formula & space group & theory & remark & formation energy [eV/atom] & experiment \\
\hline
CaCuSi & P-62m & PBEsol & doubtful: it includes the strain energy of another functional's geometry & -0.28 & - \\
CrTaC$_{2}$ & P4/mmm & revPBE & - & -0.27 & - \\
Mg$_{10}$AlAs & Amm2 & PBEsol & - & -0.03 & - \\
Ge$_{3}$ZrO$_{8}$ & I$\bar{4}$2m & PBEsol & - & -2.07 & - \\
ZrSSe & P3m1 & PBE+D3(BJ) & - & -1.50 & - \\
NiAs-type PtBi & P63/mmc & SCAN & - & -0.32 & - \\
pyrochlore Sn$_{2}$Ta$_{2}$O$_{7}$ & - & MACE-MPA-0 (machine-learned potential) & - & -2.40 & - \\
Ba$_{2}$YFe$_{3}$O$_{8}$ & P4/mmm & PBE+U & - & -2.57 & - \\
Be3InPBi2 & P-6m2 & r2SCAN & - & 0.17 & - \\
TiCoAgAl & P4mm & MACE-MPA-0 (machine-learned potential) & - & -0.29 & - \\
Rb4CuVF8 & P4/mmm & PBE+U & - & -2.78 & - \\
MgCr$_{4}$S$_{8}$ & R3m & MACE-MPA-0 (machine-learned potential) & doubtful & -0.72 & - \\
SiGe$_{5}$Sb$_{8}$ & Pm & PET-OMat-S (machine-learned potential) & - & 0.25 & - \\
GeZn$_{3}$O$_{4}$ & P4/mmm & r2SCAN & - & -1.19 & - \\
Fe2PtNi & P3m1 & LDA & doubtful: it includes the strain energy of another functional's geometry & 0.09 & - \\
Cu$_{7}$GeSi & P3m1 & PET-OMat-S (machine-learned potential) & - & 0.00 & - \\
Li$_{2}$TaAsO$_{6}$ & R$\bar{3}$ & PBEsol & - & -2.17 & - \\
ZrSn2Se6 & C2/m & LAK & doubtful: it includes the strain energy of another functional's geometry & -0.67 & - \\
MoCrC$_{2}$Te$_{2}$ & P2/m & PBEsol & - & 0.72 & - \\
HfMoTiN$_{3}$ & Imm2 & vdW-DF-C09 & - & -1.74 & - \\
niobium disulfide & P4$_{2}$/mnm & PBEsol & - & -0.95 & NbS2 (phase not stated): formation enthalpy -356 kJ/mol (298.15 K) \\
manganese(III) phosphate & Cmcm & PBE & - & -1.99 & - \\
Ir$_{2}$PtNiGe$_{4}$ & Pm & LAK & doubtful: it includes the strain energy of another functional's geometry & -0.36 & - \\
Sn5Si3C4 & Pm & PBE+rVV10L & doubtful: it includes the strain energy of another functional's geometry & 0.59 & - \\
TiWC & P3m1 & PBEsol & doubtful: it includes the strain energy of another functional's geometry & -0.49 & - \\
BaPd$_{2}$P$_{2}$ & P4/mmm & MS2 & doubtful: it includes the strain energy of another functional's geometry & -0.80 & - \\
GaHF2 & P4/mmm & MS2 & - & -1.55 & - \\
BiSbS$_{3}$ & R3m & PBEsol+D3 & - & -0.45 & - \\
Cd$_{5}$Zn$_{5}$S$_{2}$Se$_{8}$ & Cm & PBE & - & -0.65 & - \\
BaSrRu$_{2}$O$_{6}$ & Amm2 & rSCAN & doubtful: it includes the strain energy of another functional's geometry & -1.92 & - \\
CeGdCuO4 & Cmcm & PBEsol & - & -2.75 & - \\
MnFe$_{2}$CoGe$_{2}$ & P3m1 & PBEsol & - & -0.19 & - \\